Simulation summary

| Compound | Symmetry | Method | Result |
|---|---|---|---|
| C15H13N3O2 | Pc | r²SCAN+rVV10 | mean Bader atomic volume of carbon 11.0 Å³; mean Bader atomic volume of hydrogen 6.2 Å³; mean Bader atomic volume of oxygen 16.3 Å³; mean Bader atomic volume of nitrogen 11.7 Å³ |
| (C2H6OS)(CHBr3) | Cc | r²SCAN+rVV10 | mean Bader atomic volume of carbon 10.3 Å³; mean Bader atomic volume of hydrogen 6.2 Å³; mean Bader atomic volume of oxygen 17.2 Å³; mean Bader atomic volume of sulfur 17.8 Å³; mean Bader atomic volume of bromine 34.8 Å³ |